First-principles data

With hybrid DFT (HSE06), we obtain for orthorhombic MoNi (space group Pmma) (sheared by +4.5% between the [001] and [100] axes) a theoretical band gap of 0.00 eV. With LDA (VWN), we obtain for hexagonal BaTiAs2 (space group P63/mmc) (biaxial ε∥ = +1.2%, (0001) plane) a density of states within about 0.2 eV of the Fermi energy of 0.323 states/eV per atom. Calculations on monoclinic CaMgC2N4 (space group P2/m) with DFT-LDA (remark: doubtful: it includes the strain energy of another functional's geometry) yield an enthalpy of mixing ΔH_mix from the R-3m end members MgCN2 and CaCN2 of 22.55 meV atom⁻¹. Calculations on monoclinic In3AlS6 (space group Cm) with HSE06+D3(BJ) yield a theoretical minimum direct band gap of 1.851 eV and a mh* (harmonic average over directions) of 0.886 m_0. In experiments on Ti3Sn (P63/mmc), the density is 6 g/cm³. With DFT (r2SCAN), we obtain for Ti3Sn (space group Pm-3n) a mass density of 6.098 g/cc, an average distance from each atom to its closest neighbor of 2.691 Å, a unit-cell edge length a of 5.228 Å and an avg. NN distance at the Ti site (14 neighbors) of 3.038 Å. With DFT (r2SCAN), we obtain for CaNi2Zn2 (space group I4/mmm) an atomic volume of 16.1 Å3/atom. With DFT (r2SCAN), we obtain for tetragonal LaCoGa5 (space group P4/mmm) (remark: without LO-TO splitting) a highest-frequency Γ mode without LO–TO splitting of 233 cm^-1. With DFT (PBEsol), we obtain for tetragonal SbAlPAs (space group P-4m2) a lowest zone-centre optic mode frequency (negative when imaginary) of -82.10 cm^-1. With WC, we obtain for tetragonal BaAlIn3 (space group I4mm) a density of states within about 0.2 eV of the Fermi energy of 0.261 states/eV per atom. Calculations on tetragonal Cu2GaAlSe4 (space group I-4) (fixed Cu2GaAlS4 cell) with DFT (PBEsol) yield a theoretical minimum direct band gap of 1.323 eV. With r2SCAN+D3(BJ)-ATM, we obtain for triclinic lithium calcium borate (space group P-1) a direction-averaged optical dielectric constant of 2.739 and a directionally averaged long-wavelength refractive index of 1.655. With DFT-LDA, we obtain for monoclinic digallium pentatelluride (space group C2/m) (remark: doubtful: the gap is so narrow that the bands may be inverted) a CBM effective mass of 0.35 m_0.